First-principles data

[r2SCAN+rVV10] orthorhombic PtY2Sb [Amm2, #38]: C_abs/V of a small sphere in water (400–700 nm) = 12 μm²/μm³, C_abs/V of a small sphere in water (700–1350 nm) = 6.6 μm²/μm³
[r2SCAN] monoclinic ordered Sc3SbTe1.5Se0.5 [C2/m, #12]: C_abs/V of a small sphere in water (400–700 nm) = 15 μm²/μm³, C_abs/V of a small sphere in water (700–1350 nm) = 12 μm²/μm³
[r2SCAN] rhombohedral Al2Pt7Ca3 [R-3m, #166]: C_abs/V of a small sphere in water (400–700 nm) = 18 μm²/μm³, C_abs/V of a small sphere in water (700–1350 nm) = 4.6 μm²/μm³
[r2SCAN+rVV10] Rb(NH3)2Se [C2/c]: C_abs/V of a small sphere in water (400–700 nm) = 4.5 μm²/μm³, C_abs/V of a small sphere in water (700–1350 nm) = 18 μm²/μm³
[r2SCAN] tetragonal Al4Zn3AuBa2 [P-4m2, #115]: C_abs/V of a small sphere in water (400–700 nm) = 18 μm²/μm³, C_abs/V of a small sphere in water (700–1350 nm) = 6.6 μm²/μm³
[r2SCAN+rVV10] rhombohedral YLa3Ba3Se8 [R-3m, #166]: C_abs/V of a small sphere in water (400–700 nm) = 2.4 μm²/μm³, C_abs/V of a small sphere in water (700–1350 nm) = 15 μm²/μm³
[r2SCAN] orthorhombic GaAu3Cu2 [Cmmm, #65]: C_abs/V of a small sphere in water (400–700 nm) = 25 μm²/μm³, C_abs/V of a small sphere in water (700–1350 nm) = 1.3 μm²/μm³
[r2SCAN] orthorhombic Au3Pd4 [Immm, #71]: C_abs/V of a small sphere in water (400–700 nm) = 20 μm²/μm³, C_abs/V of a small sphere in water (700–1350 nm) = 4.3 μm²/μm³
[r2SCAN] tetragonal Sn4Au3IrSr2 [P-4m2, #115]: C_abs/V of a small sphere in water (400–700 nm) = 24 μm²/μm³, C_abs/V of a small sphere in water (700–1350 nm) = 5.5 μm²/μm³
[r2SCAN] hexagonal Zn3Pt2Sr [P6/mmm, #191]: C_abs/V of a small sphere in water (400–700 nm) = 31 μm²/μm³, C_abs/V of a small sphere in water (700–1350 nm) = 4.5 μm²/μm³
[r2SCAN] Sc2MgTiC [P4/mmm]: C_abs/V of a small sphere in water (400–700 nm) = 16 μm²/μm³, C_abs/V of a small sphere in water (700–1350 nm) = 6.2 μm²/μm³
[r2SCAN] tetragonal Hf4MgN5 [I4/m, #87]: C_abs/V of a small sphere in water (400–700 nm) = 53 μm²/μm³, C_abs/V of a small sphere in water (700–1350 nm) = 3.8 μm²/μm³